Task: estimate the r2SCAN result for Mg substituting for Si at the 90° Si-core basal Shockley partial in SiC [P63mc, hexagonal] (4H polytype, Burgers vector 1/3⟨1-100⟩, line along ⟨11-20⟩, glide plane (0001), core structure: glide set, with the double-period reconstruction, one defect per 12.3 Å of line).
Answer: shortest bond length of Mg at the dislocation core in the 0 charge state 2.04 Å, Loewdin partial charge of the magnesium atom at the dislocation core, for overall defect charge 0 1.57 e, distance r from the core center, most stable site, charge state 0 0.6 Å and Voronoi excess volume, before segregation, of its most favourable core site at charge 0 11.1 %